Q: What does HISS give for the (001) surface of LiGaSi2O6 (No. 15) (5.0 Å thick)?
A: The conduction band minimum below the vacuum level is 3.45 eV.

Task: estimate the EV93 result for an atomically thin sheet of ScSeCl (No. 59) (2 monolayers).
Answer: conduction band minimum below the vacuum level 4.15 eV

Q: What does HSE06+D3 give for an atomically thin sheet of Zr3S2Se3Te (No. 8) (thickness 1 layer)?
A: The conduction band minimum below the vacuum level is 4.94 eV.

Q: What does HSE06 give for the (100) surface of CsCuSe (No. 63) (10.9 Å thick)?
A: The conduction band minimum below the vacuum level is 1.20 eV.